{"compound": "a-SiO2 with 4.1 F atoms/nm²", "system": "etch step (*O)2SiF2 + HCl(g) → (*O)SiClF2 + *OH (HCl breaking the Si-O back bond; once the site has reacted with 1 HF), cleavage of the 1.60 Å bond of the Si initially coordinated by F at 1.56 and 1.57 Å and O at 1.60 and 1.60 Å, cell area 1.45 nm²", "method": "HSE06-D3(BJ)//r2SCAN+rVV10 with a ωB97M-V cluster correction", "remark": "not checked against measurements; one patch of a glass that a learned potential made; one site of one small amorphous model; the surface is metastable, as it has a lower form", "reactant adsorption energy (negative if bound) [eV]": -0.26, "reaction energy from separated reactants to product [eV]": 0.18}